First-principles data

r²SCAN predicts that orthorhombic perovskite SrHfO<sub>3</sub> in Pnma has an electronic permittivity of 4.08, a lowest optical vibration at Γ of 87 cm⁻¹ and a highest vibration at Γ, with the longitudinal shift of 814 cm⁻¹.